Computed values

formula & system & method & remark & principal ⁹³Nb hyperfine value (smallest in size) [MHz] & principal ⁹³Nb hyperfine value (middle in size) [MHz] & principal ⁹³Nb hyperfine value (largest in size) [MHz] & core-polarization part of the isotropic ⁹³Nb hyperfine coupling [MHz] \\
\hline
Ge & substitutional Nb dopant (Nb$_\text{Ge}$), at the measured lattice, charge -1, spin 1, about Td symmetry, nucleus: Nb with 4 Ge at 2.53 Å, part of the defect and with the most spin & DFT-HSE06 & transition-metal guests' couplings missed their lab check; much of the isotropic part may be the PAW potential's error; the PAW potential put a test molecule's isotropic part far off; the orbital term is left out, and may be large & -48.6 & -48.6 & -48.6 & -32.1 \\